Simulation summary

We ran HSE06+BSE on AlInO2 (I4mm) and found that its RI at 589 nm (incl. excitons) is 2.487. When Br$_{2}$CsIn (R$\bar{3}$m) is calculated with HSE06+BSE, the RI at 589 nm (incl. excitons) is 2.211. We ran HSE06+BSE on GeHfO$_{8}$Sn$_{2}$ (Cmm2) and found that its RI at 589 nm (incl. excitons) is 2.048. We ran G0W0+BSE on In2Si2O7 (C2/m) (-2.4% uniaxial strain along [010], other dimensions held) and found that its RI at 589 nm (incl. excitons) is 1.838. When β-N$_{4}$Si$_{3}$ (uniaxial strain ε = -1.5% along [11$\bar{2}$0]) is calculated with HSE06+BSE, the RI at 589 nm (incl. excitons) is 2.142. Experimentally, unstrained N4Si3 (β, P63/m) has a refractive index of 2.05 (at 589 nm, in the basal plane). We ran HSE06+BSE on FGaS (R3m) (P = 8 GPa) and found that its RI at 589 nm (incl. excitons) is 2.264. When Ca2Ge3O8 (C2/m) is calculated with HSE06+BSE, the RI at 589 nm (incl. excitons) is 1.926. When Al$_{3}$GaN$_{4}$ (P$\bar{4}$3m) (biaxial ε$_{∥}$ = +1.5%, (001) plane) is calculated with G0W0+BSE, the RI at 589 nm (incl. excitons) is 2.259. We ran HSE06+BSE on ScGa2AlN4 (P-42m) (-0.8% biaxial strain in the (100) plane) and found that its RI at 589 nm (incl. excitons) is 2.542. When Hf$_{3}$O$_{8}$Sn (I$\bar{4}$2m) is calculated with HSE06+BSE, the RI at 589 nm (incl. excitons) is 2.202. We ran HSE06+BSE on O$_{2}$RbY (P6$_{3}$/mmc) and found that its RI at 589 nm (incl. excitons) is 2.011. We ran HSE06+BSE on BaCaS$_{2}$ (R$\bar{3}$m) (lattice parameters set to SrCaS$_{2}$ values) and found that its RI at 589 nm (incl. excitons) is 2.519. We ran HSE06+BSE on KN$_{2}$P (Fd$\bar{3}$m) and found that its RI at 589 nm (incl. excitons) is 2.060. We ran HSE06+BSE on MgO$_{3}$Si post-perovskite (uniaxial strain ε = +1% along [010]) and found that its RI at 589 nm (incl. excitons) is 1.857. Experimentally, unstrained MgO3Si (clinoenstatite) has a refractive index of 1.654 (at 589 nm, single listed index). We ran HSE06+BSE on Ca$_{2}$O$_{8}$Pb$_{3}$ (C2/m) (P = 15 GPa) and found that its RI at 589 nm (incl. excitons) is 2.219. When Al$_{2}$S$_{4}$Sr (I422) is calculated with G0W0+BSE, the RI at 589 nm (incl. excitons) is 2.182.